Computed values

Co interstitial in a-TeO2, averaged over the lowest-energy site in each cell by DD-PBE0 on r2SCAN geometries (remark: not checked against measurements; a learned potential made the glass; charge or spin leaves the guest in some cells; an electronic state is unsure) -> transition level above valence band (0/-1) 3.34 eV
aluminium phosphide (AlP) (F-43m), under (111)[11-2] shear, all other stress components relaxed by HSE06 on r2SCAN geometries (remark: on a coarse k-mesh that may miss the band edges) -> band gap (at r2SCAN's highest stress) 0.00 eV